Computed values

Crystal  System  Theory  Remark  Result
dried a-SiO₂ with strained, exposed Si atoms and 1.4 free OH groups per nm²  surface O atom (bonded to Si, and to C of the adsorbate; 1.6 Å below the adsorbate-free surface's top heavy atom) beside reacted 3-hexyne (inserted into a surface Si-O bond), surface coverage 0.69 nm⁻²  PBEsol ΔSCF on r2SCAN+rVV10 geometries  its lab check passed, but had no case like this; one small patch, and a learned potential made the glass; the surface is metastable, as it has a lower form; other products may be lower  O 1s core ionization energy (relative to the vacuum level of the surface with no adsorbate, calibrated using one experimental peak) 538.23 eV; XPS chemical shift of O 1s from the substrate component 0.06 eV
clean (0001)-oriented α-Al₂O₃ surface  surface O atom (bonded to 3 Al, and to Ti of the adsorbate; 0.1 Å below the adsorbate-free surface's top heavy atom; O-Al 1.79 to 1.98 Å, O-adsorbate Ti 2.19 Å) beside intact adsorbed TiCl4, surface coverage 0.73 nm⁻²  r2SCAN ΔSCF on r2SCAN+rVV10 geometries  its lab check passed, but had no case like this; partly dissociated, with a bond stretched by over 18%  O 1s core ionization energy (relative to the vacuum level of the surface with no adsorbate, calibrated using one experimental peak) 536.04 eV; XPS chemical shift of O 1s from the substrate component 0.71 eV; initial-state contribution to the O 1s core-level shift relative to the substrate peak 0.92 eV; O 1s XPS shift due to final-state effects, measured from the substrate's own peak -0.21 eV
gaseous isopropanol (iPrOH)  O atom (bonded to H and C), molecule in isolation  RPBE ΔSCF on r2SCAN+rVV10 geometries  -  O 1s core ionization energy (vacuum-level reference, calibrated using one measured peak) 538.46 eV; O 1s binding energy shift relative to O bonded to 2 H in gas-phase H₂O -1.44 eV
OH-terminated m-HfO₂(-111) (terminal OH: 2.3 nm⁻², bridging OH: 2.3 nm⁻²)  O atom (in C2H6HfO2; bonded to C and Hf, and to Hf of the surface) of the adsorbed product of the step O-H* + O-Hf(OMe)3* → (O)2Hf(OMe)2* + MeOH (earlier: Hf(OMe)4 monomer binds at O-H and loses OMe as MeOH), surface coverage 0.76 nm⁻²  r2SCAN ΔSCF on r2SCAN+rVV10 geometries  its lab check passed, but had no case like this; the product may have lower forms  O 1s core ionization energy (relative to the vacuum level of the surface with no adsorbate, calibrated using one experimental peak) 536.42 eV; XPS chemical shift of O 1s from the substrate component 1.22 eV; initial-state contribution to the O 1s core-level shift relative to the substrate peak 0.43 eV; O 1s XPS shift due to final-state effects, measured from the substrate's own peak 0.79 eV